DFT results

With PBEsol, we obtain for orthorhombic Fe4ZnGa3Al4 [Imm2, No. 44] an average distance from Zn to its 14 nearest neighbors of 2.713 Å.